InGaZnO4 (amorphous, quench rate = 270 K/ps), O atom (bonded to 3 In and 1 Zn; 3.16 Å from the defect) at interstitial H (charge +1; as a hydroxyl; nearest metals Zn at 2.4 Å, In at 2.6 Å, Ga at 2.6 Å, In at 2.8 Å and In at 2.9 Å)
functional: LAK on r2SCAN geometries
remark: such values missed their lab check; a learned potential made the glass
¹⁷O quadrupolar coupling constant C_Q: -2.18 MHz